DFT results

| Compound | Space group | System | Theory | Electron affinity [eV] |
|---|---|---|---|---|
| CdZnS2 | I-42d | (102) surface, ending in S over Cd2Zn2S2, from the bulk band edges | HSE06 hybrid DFT | 4.12 |
| Mg$_{3}$N$_{2}$ (10$\bar{1}$1) | R$\bar{3}$c | outermost layer Mg, subsurface N, Mg and N, from the bulk band edges | HSE06 hybrid DFT | 2.03 |
| C$_{8}$H$_{12}$MgN$_{2}$O$_{8}$ (0 1 0) | P2$_{1}$/c | outermost layer O (out of CO), subsurface O, a half-occupied layer of H, C (out of CO), 2 C, 2 H, CH$_{3}$ON, MgO$_{2}$, CH$_{3}$ON, 2 H, 2 C, CO, O, 2 H, O, CO and 2 C, from the bulk band edges | r²SCAN+rVV10 | 3.68 |
| Sr$_{2}$ZnO$_{3}$ (1 0 0) | Pnma | outermost layer Sr, subsurface O, from the bulk band edges | r2SCAN meta-GGA | 0.92 |